Calculated properties

formula, case, functional, remark, result
amorphous In-Ga oxide (In:Ga = 1:1), "O atom (neighbours Ga at 2.01 Å (which has 5 O), In at 2.16 Å (5 O), In at 2.24 Å (4 O), In at 2.34 Å (6 O); 2.62 Å from the defect) at an O vacancy (charge +2; the missing O was bonded to 2 In and 1 Ga; nearest metals In at 2.3 Å, In at 2.4 Å, Ga at 3.3 Å, In at 3.4 Å and In at 3.6 Å)", HSE06 ΔSCF on r2SCAN geometries, "not checked against measurements; a learned potential made the glass; without the cell's charged background, about 0.2 eV higher per unit of positive charge", ΔEB(O 1s) with respect to the pristine-film O average 0.87 eV
clean (0001) surface of cobalt, "O atom (bonded to 3 Co of the surface) of reacted SOCl2 (split into S (on Co), O (on Co) and 2 × Cl (on Co)), 1.19 nm⁻² coverage", r2SCAN ΔSCF on r2SCAN+rVV10 geometries, not checked against measurements; other products may be lower, "O 1s BE shift (after adding the work function of the surface without adsorbates, reference: O attached to S in SOCl2 vapor) -4.92 eV; O 1s BE shift, initial-state part (adsorbate-free surface WF added, reference: O bonded to S in gas-phase SOCl2) -0.92 eV; O 1s BE shift due to final-state effects, referenced to O bound to S in SOCl2 vapor (WF of the adsorbate-free surface added to the BE) -4.00 eV"
all-amorphous HfO2-on-Al2O3 stack, O atom (bonded to 4 Hf at 2.11 to 2.59 Å; 4.5 Å from the defect's centre; 3.4 Å into the amorphous HfO2 from the other interface) at an O vacancy (charge +1; spin moment 1 μB; 4.1 Å into the amorphous HfO2 from the interface) in a stack, PBEsol ΔSCF on HSE06 geometries, atoms' shifts narrowly missed their lab check; one small model of the interface; the mean of any spin-split line; includes a wider rearrangement of the stack, O 1s core-level shift relative to the same atom in the defect-free structure 0.19 eV
amorphous Al2O3 on β-Ga2O3(-201), O atom (bonded to 3 Al at 1.77 to 1.92 Å; 3.2 Å from the defect's centre; 3.2 Å into the amorphous Al2O3 from the interface) at an O vacancy with added H (charge +1; 0.9 Å into the amorphous Al2O3 from the interface) in a stack, PBEsol ΔSCF on HSE06 geometries, atoms' shifts narrowly missed their lab check; one small model of the interface; the glass has partly ordered, "O 1s core-level shift relative to the same atom in the defect-free structure 0.59 eV; O 1s binding-energy shift excluding final-state screening, vs. the same atom with no defect 0.62 eV; final-state (screening) contribution to the O 1s binding energy shift relative to the same atom in the defect-free structure -0.03 eV"
hydroxylated monoclinic HfO2(001) surface (7.6 bridging OH/nm²), "O atom (bonded to Mo; accepting an H bond from O) of intact adsorbed MoO2Cl2, 0.95 nm⁻² coverage", r2SCAN ΔSCF on r2SCAN+rVV10 geometries, not checked against measurements, "O 1s core-electron binding energy shift (ΔCEBE) relative to O bound to Mo in an isolated MoO2Cl2 molecule -1.85 eV; initial-state component of the O 1s binding energy shift with respect to O bound to Mo in gaseous MoO2Cl2 -0.36 eV; electronic relaxation part of the oxygen 1s XPS shift, referenced to O attached to Mo in MoO2Cl2 vapour -1.49 eV"
all-amorphous HfO2-on-InGaZnO4 stack, O atom (bonded to 1 Zn at 2.06 Å and 3 In at 2.12 to 2.18 Å; 5.3 Å from the defect's centre; 4.7 Å into the amorphous InGaZnO4 from the other interface) at an O vacancy (charge +2; 6.3 Å into the amorphous InGaZnO4 from the interface) in a stack, PBEsol ΔSCF on HSE06 geometries, atoms' shifts narrowly missed their lab check; one small model of the interface; includes a wider rearrangement of the stack; atoms move off their sites, "O 1s XPS peak shift toward higher binding energy from the average position inside the amorphous InGaZnO4 before the defect is introduced 0.26 eV; oxygen 1s chemical shift excluding final-state screening, referred to the average photoemission line inside the amorphous InGaZnO4 film without the defect 0.43 eV; ΔBE(O 1s), final-state component, w.r.t. avg. BE inside defect-free a-InGaZnO4 -0.17 eV"
amorphous ternary oxide containing indium and zinc in a mole ratio of 1 to 3, "O atom (neighbours Zn at 1.90 Å (which has 4 O), Zn at 1.95 Å (4 O), Zn at 2.01 Å (4 O), In at 2.16 Å (5 O)), pristine, quenched model 7", LAK ΔSCF on r2SCAN geometries, not checked against measurements; a learned potential made the glass, ΔEB(O 1s) with respect to the pristine-film O average 0.23 eV
a-InGaZnO (In:Ga:Zn = 2:1:2), "O atom (neighbours Zn at 1.91 Å (which has 4 O), Ga at 1.94 Å (5 O), Ga at 1.97 Å (5 O), Zn at 2.25 Å (5 O)), pristine, quenched model 6", r2SCAN ΔSCF, not checked against measurements; a learned potential made the glass, ΔEB(O 1s) with respect to the pristine-film O average -0.26 eV
a-HfO2/1L-WS2 heterostructure, O atom (bonded to 3 Hf at 2.02 to 2.13 Å; 1.8 Å from the defect's centre; 3.3 Å into the amorphous HfO2 from the interface) at an O vacancy (charge +2; 4.2 Å into the amorphous HfO2 from the interface) in a stack, HSE06 ΔSCF on HSE06+D3(BJ) geometries, atoms' shifts narrowly missed their lab check; one small model of the interface, O 1s XPS peak shift toward higher binding energy from the average position inside the amorphous HfO2 before the defect is introduced 0.94 eV
a-InGaZnO (In:Ga:Zn = 2:3:1), O atom (of those within 4 Å) whose 1s level changes most at an O vacancy (charge +2), HSE06 ΔSCF on r2SCAN geometries, "not checked against measurements; a learned potential made the glass; without the cell's charged background, about 0.2 eV higher per unit of positive charge; some sites include a lasting rearrangement of the glass", "average O 1s chemical shift for oxygen bonded to 1 In, 2 Ga and 1 Zn (4 sites, relative to the mean oxygen binding energy in the defect-free film) 0.40 eV"
MIM structure with a monoclinic HfO2(001) dielectric and TiN(111) electrodes, O atom (bonded to 4 Hf at 2.09 to 2.29 Å; 2.4 Å from the defect's centre; 3.8 Å into the monoclinic HfO2(001) from the electrode's outer plane) at an O vacancy (4.5 Å into the monoclinic HfO2(001) from the electrode's outer plane) in a stack, LAK ΔSCF on r2SCAN geometries, atoms' shifts narrowly missed their lab check; one small model of the interface, O 1s core-level shift relative to the same atom in the defect-free structure 0.10 eV
a-InGaZnO (In:Ga:Zn = 5:1:6), O atom (of those within 4 Å) whose 1s level changes most at an O vacancy (charge +2), HSE06 ΔSCF on r2SCAN geometries, "not checked against measurements; a learned potential made the glass; without the cell's charged background, about 0.2 eV higher per unit of positive charge; some sites aren't minima in HSE06; some sites include a lasting rearrangement of the glass", "O 1s ⟨ΔEb⟩ over 28 sites (zero at the mean O binding energy of the film without defects) 0.44 eV; O 1s core-level binding energy shift relative to the O average in the defect-free film (minimum over 28 sites) -0.91 eV; O 1s binding energy minus its mean over O atoms in the defect-free film, highest of 28 sites 1.37 eV; O 1s core-level binding energy shift relative to the O average in the defect-free film, averaged over the 3 sites bonded to 2 In and 1 Zn 0.16 eV; O 1s core-level shift (CLS) averaged over the 3 sites with 4 In as bonded neighbours and referenced to the mean O binding energy in the defect-free film 0.44 eV; average O 1s chemical shift for oxygen bonded to 1 In, 1 Ga and 2 Zn (5 sites, relative to the mean oxygen binding energy in the defect-free film) 0.69 eV"
clean β-Si3N4(0001) surface, "O atom (in C4H10AlO; bonded to C and Al, and to Si of the surface) of the adsorbed product of the step AlMe2(OiPr) → AlMe(OiPr)* + Me*, 0.67 nm⁻² coverage", r2SCAN ΔSCF on r2SCAN+rVV10 geometries, "not checked against measurements; the surface is metastable, as it has a lower form; the product may have lower forms", "chemical shift ΔEb of the O 1s photoelectron line, taking O attached to C and Al in gas-phase AlMe₂(OiPr) as zero 1.57 eV; initial-state part of the O 1s shift (relative to O bonded to C and Al in gaseous AlMe2(OiPr)) 2.80 eV; final-state (screening) part of the O 1s shift (relative to O bonded to C and Al in gaseous AlMe2(OiPr)) -1.23 eV"
unfunctionalized (0001) face of hexagonal La2O3, "O atom (bonded to C, and to La of the surface; accepting an H bond from O) of intact adsorbed hexafluoroacetylacetone (enol), 0.83 nm⁻² coverage", HSE06 ΔSCF on r2SCAN+rVV10 geometries, "not checked against measurements; a little less sure, as it converged slowly", core-level O 1s binding-energy shift relative to O bonded to C in gaseous Hhfac -3.02 eV
a-InGaZnO (In:Ga:Zn = 1:4:1), hydroxyl's O at an O vacancy holding two H (charge +2), HSE06 ΔSCF on r2SCAN geometries, "a learned potential made the glass; without the cell's charged background, about 0.2 eV higher per unit of positive charge; some sites aren't minima in HSE06; some sites include a lasting rearrangement of the glass", "O 1s ⟨ΔEb⟩ over 9 sites (zero at the mean O binding energy of the film without defects) 1.42 eV; O 1s core-level binding energy shift relative to the O average in the defect-free film (minimum over 9 sites) 0.87 eV; O 1s binding energy minus its mean over O atoms in the defect-free film, highest of 9 sites 1.88 eV"
a-InGaZnO (In:Ga:Zn = 1:2:1), "O atom (of a hydroxyl; neighbours Ga at 1.89 Å (which has 4 O), Ga at 1.97 Å (5 O); H at 0.984 Å; 0.98 Å from the defect) at interstitial H (charge +1; as a hydroxyl; nearest metals Ga at 2.3 Å, Ga at 2.4 Å, In at 2.8 Å, Ga at 2.9 Å and In at 3.0 Å)", r2SCAN ΔSCF, "a learned potential made the glass; includes a lasting rearrangement of the glass; without the cell's charged background, about 0.2 eV higher per unit of positive charge", ΔEB(O 1s) with respect to the pristine-film O average 2.03 eV
amorphous In-Ga-Zn oxide (In:Ga:Zn = 4:1:1), "O atom (neighbours In at 2.11 Å (which has 5 O), In at 2.21 Å (6 O), In at 2.36 Å (6 O), In at 2.45 Å (4 O); 3.62 Å from the defect) at an O vacancy holding one H (charge -1; as H on metal; the missing O was bonded to 1 In and 2 Ga; nearest metals Ga at 1.6 Å, In at 1.7 Å, Ga at 2.1 Å, In at 3.5 Å and In at 3.6 Å)", r2SCAN ΔSCF, "not checked against measurements; a learned potential made the glass; it may ionize in a larger cell; metals trap two of the electrons, and in HSE06 such forms are almost never as stable as charge +1; without the cell's charged background, about 0.2 eV higher per unit of positive charge", ΔEB(O 1s) with respect to the pristine-film O average -0.44 eV
"SiO2 (nitrided) on SiC (4H polytype, polar planes)", O atom (bonded to 3 Si at 1.75 to 1.76 Å; 4.2 Å from the defect's centre; 3.1 Å into the amorphous SiO2 from the interface at the Si face (0001) of 4H-SiC) at an O vacancy (charge +2; 5.4 Å into the amorphous SiO2 from the interface at the C face (000-1) of 4H-SiC) in a stack, r2SCAN ΔSCF on HSE06 geometries, atoms' shifts narrowly missed their lab check; one small model of the interface; not converged with the cell's size, O 1s XPS peak shift toward higher binding energy from the average position inside the amorphous SiO2 before the defect is introduced 1.86 eV
glassy InGaZnO4, "O atom (neighbours Ga at 1.84 Å (which has 4 O), Zn at 2.02 Å (4 O), In at 2.11 Å (5 O); 3.22 Å from the defect) at an O vacancy (charge +2; the missing O was bonded to 4 Zn; nearest metals Zn at 2.3 Å, Zn at 2.4 Å, Zn at 2.4 Å, Zn at 3.3 Å and Zn at 3.4 Å)", r2SCAN ΔSCF, "not checked against measurements; a learned potential made the glass; without the cell's charged background, about 0.2 eV higher per unit of positive charge", ΔEB(O 1s) with respect to the pristine-film O average -0.10 eV
amorphous In-Ga oxide (In:Ga = 2:1), "O atom (neighbours Ga at 1.87 Å (which has 4 O), Ga at 1.91 Å (4 O), In at 2.33 Å (6 O), In at 2.37 Å (7 O); 3.96 Å from the defect) at an O vacancy (charge 0; the missing O was bonded to 3 In and 1 Ga; nearest metals In at 2.0 Å, In at 2.1 Å, In at 2.1 Å, Ga at 2.3 Å and Ga at 4.0 Å)", r2SCAN ΔSCF, not checked against measurements; a learned potential made the glass; it may ionize in a larger cell, ΔEB(O 1s) with respect to the pristine-film O average 0.37 eV
HfO2 on Si(001) with an interfacial SiO2 layer, O atom (bonded to 2 Si at 1.66 to 1.67 Å with an angle of 130°; bonded to the added Si; 0.4 Å into the amorphous HfO2 from the SiO2/HfO2 interface nearest the channel's lower face) at Si on Hf's site (charge 0; 1.9 Å into the amorphous HfO2 from the SiO2/HfO2 interface nearest the channel's lower face) in a stack, PBEsol ΔSCF on HSE06 geometries, atoms' shifts narrowly missed their lab check; one small model of the interface; includes a wider rearrangement of the stack; includes this model's interface dipole, "O 1s core-level shift (CLS) referenced to the mean binding energy within the a-SiO2 on the channel's upper side in the absence of the defect 0.03 eV; O 1s initial-state shift relative to the mean line in the amorphous SiO2 atop the channel, without the defect 0.24 eV; final-state (core-hole screening) term of the O 1s binding-energy shift relative to the average line in the amorphous SiO2 on the channel's top face without the defect -0.21 eV"
hydroxylated rutile SnO2(110) with terminal OH groups at 4.7 per nm² and bridging OH groups at 4.7 per nm², "O atom (in CH3O3S; bonded to S; accepting an H bond from O; one of 2 alike) of the adsorbed product of the step OH* + MeSO3H → O3SMe* + H2O, 0.78 nm⁻² coverage", r2SCAN ΔSCF on r2SCAN+rVV10 geometries, not checked against measurements; the product may have lower forms, O 1s binding energy minus that of O bonded to S in gaseous CH3SO3H -1.41 eV; initial-state part of the O 1s shift (relative to O bonded to S in gaseous MeSO3H) -0.13 eV; final-state (screening) part of the O 1s shift (relative to O bonded to S in gaseous MeSO3H) -1.28 eV
a-InGaZnO (In:Ga:Zn = 3:2:1), "O atom (neighbours Ga at 1.89 Å (which has 4 O), Ga at 1.90 Å (3 O), In at 2.14 Å (5 O), In at 2.45 Å (6 O); 2.51 Å from the defect) at an O vacancy holding one H (charge +1; as H on metal; the missing O was bonded to 2 In and 2 Ga; nearest metals Ga at 1.8 Å, Ga at 2.1 Å, In at 2.5 Å, In at 2.6 Å and In at 3.6 Å)", LAK ΔSCF on r2SCAN geometries, "not checked against measurements; a learned potential made the glass; without the cell's charged background, about 0.2 eV higher per unit of positive charge", ΔEB(O 1s) with respect to the pristine-film O average 0.88 eV
a-Al2O3/1L-WSe2 heterostructure, O atom (bonded to 1 H at 0.97 Å and 2 Al at 1.78 to 2.04 Å; 0.0 Å from the defect's centre; 1.7 Å into the amorphous Al2O3 from the interface) at an O dangling bond (backed by one Al) (charge -1; 1.7 Å into the amorphous Al2O3 from the interface) in a stack, r2SCAN ΔSCF on HSE06+D3(BJ) geometries, atoms' shifts narrowly missed their lab check; one small model of the interface; includes a wider rearrangement of the stack; a bond of the stack has broken; the defect has rebonded away from its first site, O 1s XPS peak shift toward higher binding energy from the average position inside the amorphous Al2O3 before the defect is introduced 0.02 eV
"Si(100)-(2×1) with every dimer capped by one OH and one H, the OH groups aligned on one side of the row", "O atom (in C4H12O4Ti; bonded to C and Ti; one of 2 alike) of reacted Ti(OMe)4 (turned into C4H13O5Ti (with OH from the slab, on Si)), 0.85 nm⁻² coverage", PBEsol ΔSCF on r2SCAN+rVV10 geometries, "not checked against measurements; the surface is metastable, as it has a lower form; other products may be lower", core-level O 1s binding-energy shift (relative to O bonded to C and Ti in gaseous Ti(OMe)4) -0.69 eV
zircon (ZrSiO4), "defect pair of Y incorporated on the Zr sublattice and an interstitial H atom (Y_Zr–H_i), charge 0, atom: O with 1 Si at 1.61 Å, 1 Y at 2.20 Å and 1 Zr at 2.20 Å, 2.2 Å from the defect", HSE06 ΔSCF on r2SCAN geometries, such values missed their lab check, O 1s core-level shift (CLS) referenced to the ideal bulk crystal -0.35 eV
monoclinic HfO2(010) between Mo(110) electrodes, O atom (bonded to 3 Hf at 2.06 to 2.08 Å; 2.5 Å from the defect's centre; 3.5 Å into the monoclinic HfO2(010) from the electrode's outer plane) at an O vacancy (4.0 Å into the monoclinic HfO2(010) from the electrode's outer plane) in a stack, LAK ΔSCF on r2SCAN geometries, atoms' shifts narrowly missed their lab check; one small model of the interface, O 1s core-level shift relative to the same atom in the defect-free structure -0.09 eV
all-amorphous HfO2-on-InGa3Zn2O8 stack, O atom (bonded to 1 H at 0.97 Å and 1 In at 2.09 Å with an angle of 106°; bonded to the added H; 2.6 Å into the amorphous InGa3Zn2O8 from the interface) at a Ga vacancy with added 3 H (charge 0; 2.5 Å into the amorphous InGa3Zn2O8 from the interface) in a stack, HSE06 ΔSCF, atoms' shifts narrowly missed their lab check; one small model of the interface, O 1s core-level shift relative to the same atom in the defect-free structure 0.77 eV
SiO2/Si(111), O atom (bonded to 2 Si at 1.62 to 1.64 Å with an angle of 153°; 1.9 Å from the defect's centre; 1.0 Å into the amorphous SiO2 from the interface) at a Si vacancy (charge -1; spin moment 1 μB; 0.9 Å into the Si from the interface) in a stack, r2SCAN ΔSCF on HSE06 geometries, atoms' shifts narrowly missed their lab check; one small model of the interface; the mean of any spin-split line; the carrier is trapped on other atoms nearby, O 1s XPS peak shift toward higher binding energy from the average position inside the amorphous SiO2 before the defect is introduced -1.19 eV
hydroxylated wurtzite ZnO(0001) (5.6 bridging OH/nm²), "O atom (in HO2; bonded to H and O, and to Zn of the surface; donating an H bond to O) of the adsorbed product of the step OH* + H2O2 → OOH* + H2O, 0.92 nm⁻² coverage", r2SCAN ΔSCF on r2SCAN+rVV10 geometries, "not checked against measurements; the slab has an unscreened polarization field; the product may have lower forms; less sure, as electrons probably drifted into a level that the hole pulls down", ΔEB(O 1s) relative to gas-phase H2O2 (O bonded to H and O) -5.21 eV; O 1s final-state shift referenced to the O bonded to O and H in H2O2(g) -3.11 eV
clean NiSi(010) slab (Miller indices referred to the Pnma cell with b shortest), "O atom (bonded to C; O-C 1.14 Å) of intact adsorbed Ni(CO)4, 0.89 nm⁻² coverage", r2SCAN ΔSCF on r2SCAN+rVV10 geometries, "not checked against measurements; the thin slab distorts; the surface is metastable, as it has a lower form; partly dissociated, with a bond stretched by over 18%; at best metastable, as a reacted form is lower; a charge-transfer final state, so the main line may lie higher", "O 1s BE shift (after adding the work function of the surface without adsorbates, reference: O attached to C in Ni(CO)4 vapor) -2.35 eV; O 1s BE shift due to final-state effects, referenced to O bound to C in Ni(CO)4 vapor (WF of the adsorbate-free surface added to the BE) -2.62 eV"
amorphous ternary oxide containing indium and gallium in a mole ratio of 1 to 5, "O atom (neighbours Ga at 1.83 Å (which has 3 O), Ga at 1.90 Å (4 O), In at 2.15 Å (5 O); 3.0 Å from the defect) at an O vacancy holding one H (charge +1; as H on metal; the missing O was bonded to 3 Ga; nearest metals Ga at 1.9 Å, Ga at 2.2 Å, Ga at 2.5 Å, Ga at 3.4 Å and Ga at 3.4 Å)", HSE06 ΔSCF on r2SCAN geometries, "not checked against measurements; a learned potential made the glass; includes a lasting rearrangement of the glass; without the cell's charged background, about 0.2 eV higher per unit of positive charge", ΔEB(O 1s) with respect to the pristine-film O average -0.23 eV